DFT results

V4CN3 (space group Cmm2, No. 35) / r²SCAN / density of states within about 0.2 eV of the Fermi level: 0.570 states/eV per atom
Ta2GeC (space group R3m, No. 160) / r2SCAN+rVV10 / density of states within about 0.2 eV of the Fermi level: 0.268 states/eV per atom / mean Fermi velocity: 6.183 10⁵ m/s
W3Sn (space group Pm-3n, No. 223) / WC / density of states within about 0.2 eV of the Fermi level: 0.496 states/eV per atom
Ir2PdAl3 (space group P4/mmm, No. 123) / PBEsol / density of states within about 0.2 eV of the Fermi level: 0.187 states/eV per atom / shear modulus (Hill average): 103.0 GPa / Young's modulus (Hill average): 266.3 GPa / elastic constant C11: 394.7 GPa / elastic constant C12: 107.7 GPa / elastic constant C13: 170.6 GPa
IrCuAl2 (space group Cmme, No. 67) / r2SCAN+D3(BJ) / density of states within about 0.2 eV of the Fermi level: 0.070 states/eV per atom
CuSn (space group P2_1/m, No. 11) / r²SCAN / density of states within about 0.2 eV of the Fermi level: 0.312 states/eV per atom / mean Fermi velocity: 11.54 10⁵ m/s
LaCo2Ge2 (space group I4/mmm, No. 139) / HSE12 / density of states within about 0.2 eV of the Fermi level: 0.228 states/eV per atom
Ti2Nb2CN3 (space group P4mm, No. 99) / HSE06 / density of states within about 0.2 eV of the Fermi level: 0.318 states/eV per atom
Sc6Sn2C (space group Fm-3m, No. 225) / r²SCAN / density of states within about 0.2 eV of the Fermi level: 1.038 states/eV per atom
HfRh4Zn2Ga (space group P4/mmm, No. 123) / r²SCAN / density of states within about 0.2 eV of the Fermi level: 0.193 states/eV per atom
Ti2As (space group I4/mmm) / LDA / density of states within about 0.2 eV of the Fermi level: 0.733 states/eV per atom
PdPtB2 (space group I-4m2, No. 119), at 4.5 GPa / r2SCAN+SOC / density of states within about 0.2 eV of the Fermi level: 0.154 states/eV per atom / mean Fermi velocity: 5.914 10⁵ m/s